DFT results

crystal  space group  system  theory  result  observed
lead bismuth gold oxide PbBiAuO₂  Cmcm, No. 63  -  r2SCAN+rVV10  ρ 11.25 g/cc; cohesive energy 3.87 eV atom⁻¹  -
orthorhombic LuGaO₃  -  -  PBE  ρ 8.78 g/cc; formation energy ΔEcp relative to the most competing phases 55 meV/atom; cohesive energy 5.87 eV atom⁻¹  LuGaO3 (phase not stated): density = 8.8 g/cm³
sodium thallium aluminum fluoride NaTl₂AlF₆  Fm3̄m, No. 225  -  r2SCAN  ρ 6.63 g/cc; formation energy ΔEcp relative to the most competing phases -33 meV/atom; cohesive energy 4.40 eV atom⁻¹  -
copper oxide Cu₃O₄  Imma, No. 74  -  r2SCAN  ρ 6.11 g/cc; formation energy ΔEcp relative to the most competing phases 50 meV/atom; cohesive energy 3.91 eV atom⁻¹; total DOS at the Fermi energy 0.18 per eV per atom  -
ordered Na₁.₅Li₁.₅Hg  Pn3̄m, No. 224  -  r2SCAN  ρ 4.61 g/cc; formation energy ΔEcp relative to the most competing phases 48 meV/atom; cohesive energy 1.28 eV atom⁻¹; total DOS at the Fermi energy 0.45 per eV per atom  -
protactinium cobalt germanide PaCo₂Ge₂  I4/mmm, No. 139  -  r2SCAN  ρ 10.37 g/cc; cohesive energy 5.20 eV atom⁻¹; total DOS at the Fermi energy 0.428 per eV per atom  -
cobalt phosphosulfide (CoPS)  P2₁/c, No. 14  -  r2SCAN  ρ 5.13 g/cc; formation energy ΔEcp relative to the most competing phases 176 meV/atom; cohesive energy 4.12 eV atom⁻¹  CoPS (pyrite-type derivative): density = 5.08 g/cm³ (298 K, tetragonal, X-ray density)
strontium hafnium sulfide SrHfS₂  P6₃/mmc, No. 194  -  r2SCAN+rVV10  ρ 6.67 g/cc; formation energy ΔEcp relative to the most competing phases 233 meV/atom; cohesive energy 5.58 eV atom⁻¹; total DOS at the Fermi energy 0.02 per eV per atom  -
holmium ruthenium boride Ho₃Ru₇B₂  R3̄m, No. 166  -  PBE  ρ 10.92 g/cc; formation energy ΔEcp relative to the most competing phases 54 meV/atom; total DOS at the Fermi energy 0.96 per eV per atom  -
AgIO3  Pna21  -  PBEsol  ρ 6.36 g/cc  AgIO3 (orthorhombic, Pca21): density = 5.89 g/cm³
Li₅SiP₃  Imm2, No. 44  -  r2SCAN  ρ 1.82 g/cc; formation energy ΔEcp relative to the most competing phases 22 meV/atom; cohesive energy 3.23 eV atom⁻¹  -
NdSeCl  Pnma, No. 62  -  PBE  ρ 5.86 g/cc; formation energy ΔEcp relative to the most competing phases 31 meV/atom  -
cristobalite-type boron phosphate  I4̄, No. 82  -  r2SCAN+rVV10  ρ 2.85 g/cc; formation energy ΔEcp relative to the most competing phases -182 meV/atom; cohesive energy 6.06 eV atom⁻¹  density = 2.81 g/cm³
KMgH3  Pm-3m  -  r2SCAN  ρ 1.73 g/cc; formation energy ΔEcp relative to the most competing phases -17 meV/atom; cohesive energy 2.27 eV atom⁻¹  -
Sb₆O₁₃  Cm, No. 8  -  r2SCAN  ρ 5.64 g/cc; formation energy ΔEcp relative to the most competing phases 47 meV/atom; cohesive energy 4.17 eV atom⁻¹  -
iron hafnium oxide FeHfO₃  Pnma, No. 62  -  r2SCAN+U  ρ 8.94 g/cc; formation energy ΔEcp relative to the most competing phases 160 meV/atom  -
chromium manganese arsenide Cr₅MnAs₂  P4̄m2, No. 115  spin polarisation off  PBE  ρ 8.12 g/cc; cohesive energy 3.84 eV atom⁻¹; total DOS at the Fermi energy 0.98 per eV per atom  -
SrZnSn intermetallic  P6₃/mmc, No. 194  -  PBE  ρ 5.24 g/cc; formation energy ΔEcp relative to the most competing phases -39 meV/atom; cohesive energy 2.49 eV atom⁻¹; total DOS at the Fermi energy 0.16 per eV per atom  -
zinc molybdenum oxide ZnMo₂O₄  Fd3̄m, No. 227  -  r2SCAN  ρ 6.60 g/cc  -
HfTeS  P3m1, No. 156  -  r2SCAN  ρ 6.68 g/cc; formation energy ΔEcp relative to the most competing phases 20 meV/atom; cohesive energy 5.24 eV atom⁻¹  -
HfZr2TiAl3  P-6m2  -  r2SCAN  ρ 6.20 g/cc; cohesive energy 5.17 eV atom⁻¹; total DOS at the Fermi energy 0.41 per eV per atom  -
Cr2NbO5F  P1  -  r2SCAN+rVV10  ρ 5.22 g/cc; cohesive energy 5.94 eV atom⁻¹  -
Cu2NiO3  C2/m  -  r2SCAN  ρ 6.72 g/cc; cohesive energy 4.33 eV atom⁻¹  -
Sr2CoO3Cl  P2/c  -  r2SCAN+U  ρ 4.80 g/cc; formation energy ΔEcp relative to the most competing phases -32 meV/atom  -
MgWO4  C2/m  -  PBE  ρ 3.78 g/cc; formation energy ΔEcp relative to the most competing phases -98 meV/atom; cohesive energy 6.17 eV atom⁻¹  MgWO4 (P2/c): density = 6.89 g/cm³
rubidium vanadium oxide RbV₃O₆  P1̄, No. 2  -  r2SCAN+U  ρ 3.68 g/cc; formation energy ΔEcp relative to the most competing phases 52 meV/atom  -
Ce2UO6  Immm  -  r2SCAN+U  ρ 8.35 g/cc; total DOS at the Fermi energy 0.69 per eV per atom  -
LiMgN  P42/mmc  -  r2SCAN  ρ 2.46 g/cc; formation energy ΔEcp relative to the most competing phases 12 meV/atom; cohesive energy 3.46 eV atom⁻¹  LiMgN (antifluorite type): density = 2.41 g/cm³
LaPdBi  F-43m  -  r2SCAN  ρ 9.09 g/cc; formation energy ΔEcp relative to the most competing phases -95 meV/atom; cohesive energy 4.54 eV atom⁻¹  -
Ba3Ti2Tc2O11  Pm  -  r2SCAN+U  ρ 6.45 g/cc; formation energy ΔEcp relative to the most competing phases 42 meV/atom  -
cesium zirconium chloride Cs₃Zr₂Cl₉  C2/m, No. 12  spin polarisation off  r2SCAN+rVV10  ρ 3.61 g/cc; cohesive energy 4.18 eV atom⁻¹  -
NaMoNF₃  Cc, No. 9  -  r2SCAN  ρ 3.77 g/cc; formation energy ΔEcp relative to the most competing phases 152 meV/atom; cohesive energy 4.49 eV atom⁻¹  -